First-principles data

| compound | space group | theory | remark | result |
|---|---|---|---|---|
| hexagonal ZrNbRuN<sub>3</sub> | P6<sub>3</sub>22 | rSCAN | - | electronic DOS in a window of about ±0.4 eV centered on the Fermi energy 0.525 states/eV per atom |
| monoclinic PbSi<sub>7</sub> | Cm | PET-OMat-S (machine-learned potential) | without LO-TO splitting | highest optical phonon frequency at Γ 493 cm⁻¹ |